First-principles data

wurtzite Al0.83Sc0.17N with Gd on 8.33% of the cation sites, stress-free, one quasi-random Al36Sc8Gd4N48 cell | LDA (remark: the same calculation in r2SCAN+rVV10 missed its lab check) | high-frequency dielectric constant perpendicular to the c axis 5.30 | high-frequency dielectric constant parallel to the c axis 5.52
titanium nitride [No. 225], diffusion of interstitial fluorine, F2 pressure of 1 bar, dilute limit assumed, compound phases excluded | r²SCAN + harmonic transition-state theory (remark: not checked against measurements) | log10 permeability in atoms/(m·s) at 100 °C -29.2 | log10 permeability in atoms/(m·s) at 400 °C -8.1 | log10 permeability in atoms/(m·s) at 800 °C 1.8